formula, symmetry, case, expt., method, remark, result
Mg2PtAl, P63/mmc, -, -, PET-OMAD-S (machine-learned potential), -, minimum optical phonon frequency ω_min at the Γ point (imaginary modes negative) 69.74 cm^-1
YRuRh2C, P4/mmm, "neutral Rh vacancy, 30-atom cell", -, DFT-HSE06, -, density of electronic states g(E) within roughly 0.4 eV on either side of the Fermi level 0.354 states/eV per atom
CuAsF5, C2/c, "sheet, 2 layers", -, HSEsol, not the ground state, electron affinity 5.99 eV
bismuth telluride (Bi2Te3), "Pnma, No. 62", "two-dimensional (2D) nanosheet, 2-layer stack", Bi2Te3 (R-3m): ionisation energy 5.3 eV (photoemission threshold), DFT (LDA), -, ionization energy 5.25 eV
zirconium ruthenium germanide (Zr2RuGe2), "P4/mbm, No. 127", "neutral interstitial hydrogen (H_{i}), 30-atom host supercell, chemical potentials taken from the elemental phases", -, DFT (LDA), doubtful: it includes the strain energy of another functional's geometry, defect formation enthalpy ΔHf -1.07 eV
niobium carbide (Nb4C5), "I4/m, No. 87", -, -, DFT-r2SCAN, -, mean atomic volume 12.2 Å³ per atom
hafnium zirconium carbide (HfZr4C4), "I4/m, No. 87", -, -, DFT-PBEsol, -, density of electronic states g(E) within roughly 0.4 eV on either side of the Fermi level 0.294 states/eV per atom
Mn2SCl2, "C2/m, No. 12", "neutral chlorine-on-sulfur antisite (Cl_{S}), calculated in a cell of 30 atoms", -, DFT-HSE06, -, computed largest gap near EF 3.616 eV; computed energy separation between the highest filled and lowest empty states 0.000 eV
cesium chromium fluoride (Cs2CrF6), -, "(110) slab, around 13 angstroms thick, outermost fluorine swapped out for hydrogen", -, DFT-HSE06, -, ionization energy 6.87 eV
Ba3ScO, Pm-3m, -, -, DFT (LDA), -, mean atomic volume 31.8 Å³ per atom
FeCoSi, Pnma, -, -, DFT-r2SCAN, -, computed band gap Eg 0.00 eV
Sc10Sb3As3, P-62m, "P substituting for As, 1 in 6", -, r2SCAN+SOC, doubtful: it includes the strain energy of another functional's geometry, substitution energy 0.00 eV
A15 Ti3Ir, -, "lithium replacing titanium (Li_{Ti}), 1 out of 24", -, DFT-PBEsol, -, density of electronic states g(E) within roughly 0.4 eV on either side of the Fermi level 1.267 states/eV per atom
cadmium mercury oxide (Cd2HgO3), "Cm, No. 8", -, -, DFT-r2SCAN, -, unit-cell edge length a 6.263 Å; b 10.88 Å; lattice constant c 3.618 Å
CaGe2As2, "R-3m, No. 166", "two-dimensional (2D) nanosheet, 1-layer-thick film", -, DFT-HSE06, -, computed band gap Eg 1.29 eV
Cs2ThI6, Fm-3m, "(111) surface, 6.9 Å film", -, DFT-PBEsol, -, ionization energy 5.95 eV
hexagonal YSi2, -, "lithium replacing silicon (Li_{Si}), x_Li = 12.5%", -, DFT-r2SCAN, -, unit-cell edge length a 4.070 Å; lattice constant c 3.990 Å; average distance from the dopant site to its 3 nearest neighbors 2.322 Å; relative change in volume per atom -0.539 %
ordered HgS0.5Se0.25Te0.25, "Pmm2, No. 25", "neutral mercury-on-tellurium antisite (Hg_{Te}), 32-atom host supercell, chemical potentials taken from the elemental phases", -, DFT-PBEsol, -, defect formation enthalpy ΔHf 0.95 eV
titanium tungsten carbide (Ti2W2C3), "C2/m, No. 12", "(001)-oriented surface, 5.1-Å-thick slab", -, r2SCAN+SOC, -, work function 4.33 eV
CoAgAl2 intermetallic, "I-4m2, No. 119", -, -, DFT (LDA), -, density of electronic states g(E) within roughly 0.4 eV on either side of the Fermi level 0.482 states/eV per atom
TaRhCoZn intermetallic, "F-43m, No. 216", -, -, BLYP, doubtful: it includes the strain energy of another functional's geometry, ΔEf -0.27 eV/atom
ordered In0.5Al0.5As0.5Sb0.5(11-20) surface, "P3m1, No. 156", 8.6-Å-thick slab, -, DFT-HSE06, -, electron affinity 3.65 eV
Zr3GeO8, "I-42m, No. 121", "titanium replacing germanium (Ti_{Ge}), 1 out of 4", -, DFT-r2SCAN, -, unit-cell edge length a 5.023 Å; lattice constant c 10.49 Å; average distance from the dopant site to its 4 nearest neighbors 1.842 Å; relative change in volume per atom 0.235 %
calcium gold zinc arsenide (Ca2AuZn2As3), "P6_3/mmc, No. 194", -, -, revPBE0, doubtful, computed largest gap near EF 0.361 eV; computed energy separation between the highest filled and lowest empty states 0.361 eV